Sc17TaMo2TcO36 in P1, #1 | r2SCAN meta-GGA | formation energy: -3.45 eV atom⁻¹
intermetallic SmRhIn in P-62m, #189 | r2SCAN meta-GGA | formation energy: -0.83 eV atom⁻¹
intermetallic YPd2 in I4/mmm, #139 | r2SCAN meta-GGA | formation energy: -0.86 eV atom⁻¹
orthorhombic perovskite scandium orthoaluminate | r2SCAN0 | formation energy: -3.66 eV atom⁻¹
LiHf2S4 in Fd-3m | r2SCAN+rVV10 | formation energy: -1.77 eV atom⁻¹
KCuHfS3 in Cmcm | HSE06 hybrid DFT | formation energy: -1.43 eV atom⁻¹
CsTi9N12 (cesium titanium nitride) in C2/m, #12 | r2SCAN meta-GGA | formation energy: -1.60 eV atom⁻¹
Hf2Ta2Cu2Ge2Si4SeS in P4mm, #99 | r2SCAN meta-GGA | formation energy: -0.65 eV atom⁻¹
U2Zr7C5N4 in Immm, #71 | r2SCAN meta-GGA | formation energy: -1.32 eV atom⁻¹
SrAlGeN3 in Cc, #9 | HSE06 hybrid DFT | formation energy: -0.90 eV atom⁻¹
Ca15Zn4BeO20 in P1 | r2SCANh | formation energy: -2.82 eV atom⁻¹
KTa4Si8N16 in P-6m2, #187 | r2SCAN meta-GGA | formation energy: -1.22 eV atom⁻¹
CsC8Te in P-1 | r2SCAN+rVV10 | formation energy: -0.16 eV atom⁻¹
Mg32CrV7O40 (magnesium chromium vanadium oxide) in P2/m, #10 | r2SCANh | formation energy: -2.87 eV atom⁻¹
B9C2N9 in Cm, #8 | r2SCAN+rVV10 | formation energy: -1.23 eV atom⁻¹
TaNb2AuC2S in R3m, #160 | DFT (PBEsol) | formation energy: -0.69 eV atom⁻¹
KSi2Se4 in C2/m | r2SCAN+rVV10 | formation energy: -0.67 eV atom⁻¹
Ag2S5 (silver sulfide) in C2, #5 | r2SCAN+rVV10 | formation energy: 0.02 eV atom⁻¹
Y4O (yttrium oxide) in P-3m1, #164 | r2SCAN meta-GGA | formation energy: -1.23 eV atom⁻¹
Ni2Th7O12 in I4/mmm | r2SCAN meta-GGA | formation energy: -3.57 eV atom⁻¹
K2CuVSe4 (potassium copper vanadium selenide) in Fddd, #70 | r2SCAN meta-GGA | formation energy: -1.05 eV atom⁻¹
Bi2O5 (bismuth oxide) in C2/c, #15 | r2SCAN meta-GGA | formation energy: -0.73 eV atom⁻¹
CsAu (caesium auride) in Pm-3m, #221 | r2SCAN+rVV10 | formation energy: -0.33 eV atom⁻¹
CaYPt4Si4 (calcium yttrium platinum silicide) in P4mm, #99 | r2SCAN meta-GGA | formation energy: -1.09 eV atom⁻¹